Within r2SCAN+rVV10, NiTiSnSe3 (space group P2_1/m) is found to have a states at Fermi level with spin-orbit coupling of 0.13 per eV per atom.

Within r2SCAN, Li3NbS4 (space group I-43m) is found to have an electron density of states mass of 2.6 m_e, an effective density of conduction states at 300 K of 1.1e+20 per cm³, a distance to the next conduction band of 0.00 eV, a hole mass of 2.3 m_e, a hole density of states mass of 6.8 m_e and an effective density of valence states at 300 K of 4.4e+20 per cm³.

YRu2RhGa4 (space group R-3m) was studied in r2SCAN, where its interband ε2 (0.5 eV) equals 29, its interband ε2 (0.75 eV) equals 36, its interband ε2 (1 eV) equals 28, its interband ε2 (1.25 eV) equals 26, its interband ε2 (1.5 eV) equals 24 and its interband ε2 (2 eV) equals 21.

Within r2SCAN, ScInSn (space group Cmcm) is found to have a states at the Fermi level of 0.52 per eV per atom.

Ba6Sb2AsSe (space group P2_1/c) was studied in r2SCAN+rVV10, where its volume equals 43 Å³ per atom.

Within r2SCAN, Ca2InN (space group Cmcm) is found to have a bulk modulus of 48 GPa.

Within r2SCAN, Hf2ZnIn (space group P4/mmm) is found to have a field gradient Vzz (Hf) of 9.24 ×10²¹ V/m², a field gradient's asymmetry (Hf) of 0.00, a quadrupole coupling size (Hf) of 753 MHz, a highest NQR line (Hf) of 161 MHz, a field gradient Vzz (Zn) of -4.78 ×10²¹ V/m² and a field gradient's asymmetry (Zn) of 0.00.

CsRbGa3 (space group I4/mmm) was studied in r2SCAN, where its volume equals 31 Å³ per atom.

Within r2SCAN, La6RhZn5 (space group Immm) is found to have a mean Bader basin volume (La) of 24.7 Å³, a mean Bader basin volume (Rh) of 29.5 Å³ and a mean Bader basin volume (Zn) of 26.4 Å³.

PaPuS3 (space group Pnma) was studied in r2SCAN, where its mean Bader charge (Pa) equals 2.07 e, its mean Bader charge (Pu) equals 1.63 e and its mean Bader charge (S) equals -1.24 e.

Ti5BSb3 (space group P6_3/mcm) was studied in r2SCAN, where its resistivity times mean free path along worst axis equals 34.5 ×10⁻¹⁶ Ω m².

LaMnCuC (space group P4/nmm) was studied in r2SCAN, where its mean Bader basin volume (La) equals 21.5 Å³, its mean Bader basin volume (Mn) equals 9.7 Å³, its mean Bader basin volume (Cu) equals 18.0 Å³ and its mean Bader basin volume (C) equals 13.7 Å³.

EuNiGe (space group P2_1/c) was studied in r2SCAN, where its field gradient Vzz (Eu) equals -3.34 ×10²¹ V/m², its field gradient's asymmetry (Eu) equals 0.16, its quadrupole coupling size (Eu) equals 73.0 MHz, its highest NQR line (Eu) equals 21.8 MHz, its field gradient Vzz (Ni) equals 2.59 ×10²¹ V/m² and its field gradient's asymmetry (Ni) equals 0.95.

Within r2SCAN+rVV10, NiH6I2 (space group C2/m) is found to have a hole mass (at 2° from the normal to the bc plane) of 3.0 m_e, a hole mass (at 2° from c) of 4.0 m_e and a hole mass (along b) of 38 m_e.

Within r2SCAN, Mn2FeSi (space group F-43m) is found to have a states at the Fermi level per eV per atom of its element (Mn 3d) of 0.49, a states at the Fermi level per eV per atom of its element (Fe 3d) of 0.45 and a states at the Fermi level per eV per atom of its element (Si 3p) of 0.063.

Within r2SCAN+rVV10, Ba4P2O (space group I4/mmm) is found to have an electron density of states mass of 0.34 m_e, an effective density of conduction states at 300 K of 5e+18 per cm³, a distance to the next conduction band of 0.58 eV, a hole mass of 0.55 m_e, a hole density of states mass of 1.2 m_e and an effective density of valence states at 300 K of 3.2e+19 per cm³.

Within r2SCAN, BaCuMg2S4 (space group Cmcm) is found to have a colour CIELAB (L*) of 39, a colour CIELAB (a*) of 7, a colour CIELAB (b*) of -9 and a colour CIELAB (C*) of 11.

ZnIn2VO6 (space group P1) was studied in r2SCAN+U, where its elastic constant (C11) equals 291 GPa, its elastic constant (C12) equals 141 GPa, its elastic constant (C13) equals 84.0 GPa, its elastic constant (C22) equals 246 GPa, its elastic constant (C23) equals 71.4 GPa and its elastic constant (C33) equals 180 GPa.

Within r2SCAN+rVV10, SrCu2Te2 (space group P-3m1) is found to have an electron mass (in the ab plane) of 0.29 m_e and an electron mass (along c) of 3.5 m_e.

Within HSE06, Mn3Ti5O16 (space group Cm) is found to have a calculated least direct gap of 3.53 eV.

BaVF6 (space group P-1) was studied in GW (G0W0@r2SCAN), where its calculated band gap equals 3.9 eV.

Sc2InAlC (space group P4/mmm) was studied in r2SCAN, where its field gradient Vzz (Sc) equals -7.90 ×10²¹ V/m², its field gradient's asymmetry (Sc) equals 0.16, its quadrupole coupling size (Sc) equals 42.0 MHz, its highest NQR line (Sc) equals 8.98 MHz, its field gradient Vzz (In) equals -4.33 ×10²¹ V/m² and its field gradient's asymmetry (In) equals 0.00.

Within r2SCAN, Y2In2Al (space group C2/m) is found to have an electrons per atom (filled shells, Al 3p) of 2.2 and a band centre from the Fermi level (filled shells, Al 3p) of -2.86 eV.

CuCoF4 (space group I4/mcm) was studied in r2SCAN+U, where its gap slope with pressure equals -3.1 meV/GPa, its calculated gap slope with log volume equals 0.37 eV, its calculated least direct gap slope with log volume equals 0.47 eV, its log moment slope with log volume equals 0.07 and its hydrostatic bulk modulus equals 120 GPa.